Simulation summary

Pd4Ag5 [C2/m], Cu substituting for Pd (next to 8 Ag and 4 Pd), 1 in 16 | BLYP | electronic DOS in a window of about ±0.4 eV centered on the Fermi energy: 0.381 states/eV per atom
InPd4BiSb2 [Imm2] | LDA | electronic DOS in a window of about ±0.4 eV centered on the Fermi energy: 0.478 states/eV per atom
AgCuZnGeTe4 [I-4] | r²SCAN | electronic DOS in a window of about ±0.4 eV centered on the Fermi energy: 0.143 states/eV per atom
ordered Ba0.5Ca0.5RhGe [P4mm, no. 99] | optB88-vdW | electronic DOS in a window of about ±0.4 eV centered on the Fermi energy: 0.536 states/eV per atom
TaMo2S6, 2D sheet | MS-PBEl | electronic DOS in a window of about ±0.4 eV centered on the Fermi energy: 0.292 states/eV per atom
Ba2Ca7 [P-31m, no. 162] | HSE06 | electronic DOS in a window of about ±0.4 eV centered on the Fermi energy: 0.957 states/eV per atom
MgIrAgIn [F-43m, no. 216], neutral Ag antisite on the Ir site, 32-atom simulation cell | HSE06 | electronic DOS in a window of about ±0.4 eV centered on the Fermi energy: 0.315 states/eV per atom
Ti6ZnAs2 [P31m], neutral As vacancy, 54-atom cell | LDA | electronic DOS in a window of about ±0.4 eV centered on the Fermi energy: 0.943 states/eV per atom
LaCu2GaGe [I4mm, no. 107], Sn-on-Ga substitution, 1 out of 5 | SG4 | electronic DOS in a window of about ±0.4 eV centered on the Fermi energy: 0.366 states/eV per atom
MnPd14Ga [P4/mmm, no. 123], Cd-on-Pd substitution (site 2 of 5), 1 out of 28 | AM05 | electronic DOS in a window of about ±0.4 eV centered on the Fermi energy: 1.092 states/eV per atom | spin polarisation near the Fermi level: 0.28 % | largest on-site spin moment: 3.813 Bohr magnetons
La4AsTe3 [R-3m, no. 166] | HSE06 | electronic DOS in a window of about ±0.4 eV centered on the Fermi energy: 0.444 states/eV per atom
Zr2CuTe4 [I41/amd, no. 141], Ni-on-Cu substitution, 1 out of 4 | SG4 | electronic DOS in a window of about ±0.4 eV centered on the Fermi energy: 0.476 states/eV per atom
orthorhombic CaMoO3, Sb-on-Ca substitution, dopant: Sb, 12.5% | HSE06 | electronic DOS in a window of about ±0.4 eV centered on the Fermi energy: 0.217 states/eV per atom
ordered Ta0.5Nb0.5MoP2 [P3m1, no. 156], neutral native Nb interstitial, 48-atom simulation cell | PBEsol (remark: doubtful: a label or description may not fit the structure that was computed) | electronic DOS in a window of about ±0.4 eV centered on the Fermi energy: 0.447 states/eV per atom
delta-tungsten mononitride | optB88-vdW | electronic DOS in a window of about ±0.4 eV centered on the Fermi energy: 0.537 states/eV per atom
6H-BaFeO3, Co-on-Fe substitution (site 2 of 2), 1 out of 6 | PBEsol+SOC | electronic DOS in a window of about ±0.4 eV centered on the Fermi energy: 0.280 states/eV per atom | total spin moment per cell: 18.98 Bohr magnetons | largest on-site spin moment: 3.569 Bohr magnetons | largest orbital moment magnitude on any atom: 0.062 Bohr magnetons
Hf5Si3 [P-31m], Na substituting for Hf (8-fold site), 1 in 30 | rMS-RPBEl | electronic DOS in a window of about ±0.4 eV centered on the Fermi energy: 0.494 states/eV per atom
Si2GeSn [Imm2] | HSE12s | electronic DOS in a window of about ±0.4 eV centered on the Fermi energy: 0.021 states/eV per atom
Mg8HfZr3Pb4 [I4/mmm] | PBEsol | electronic DOS in a window of about ±0.4 eV centered on the Fermi energy: 0.501 states/eV per atom | GH: 45.88 GPa | modulus of elasticity (Hill average): 112.4 GPa | maximum zone-centre vibrational frequency of the computational cell: 274.4 cm^-1 | formation energy referenced to the P4/mmm phases of Mg2HfPb and Mg2ZrPb: -0.228 meV/atom | Poisson's ratio νH in the Hill approximation: 0.225
Ta2RuFe3 [P63/mmc] | HSE06 | electronic DOS in a window of about ±0.4 eV centered on the Fermi energy: 0.563 states/eV per atom | spin polarisation near the Fermi level: 22.85 % | largest on-site spin moment: 3.152 Bohr magnetons
ordered Sn0.125Ge0.75Si0.125 [Cm, no. 8], neutral vacancy on the Ge sublattice (site 4 of 12), 32-atom simulation cell | HSE06 | electronic DOS in a window of about ±0.4 eV centered on the Fermi energy: 0.102 states/eV per atom
IrPd3Al4 [R3, no. 146], neutral vacancy on the Al sublattice (next to 6 Al, 1 Ir and 6 Pd), 32-atom simulation cell | PBEsol | electronic DOS in a window of about ±0.4 eV centered on the Fermi energy: 0.403 states/eV per atom
SrRhF6 [R-3m, no. 166] | r²SCAN (remark: doubtful: the run may have ended in a false, metastable or unconverged electronic or spin state) | electronic DOS in a window of about ±0.4 eV centered on the Fermi energy: 0.459 states/eV per atom | spin polarisation near the Fermi level: -90.50 %
TaVFe4 [F-43m, no. 216] | WC (remark: doubtful) | electronic DOS in a window of about ±0.4 eV centered on the Fermi energy: 1.327 states/eV per atom | spin polarisation near the Fermi level: -13.62 %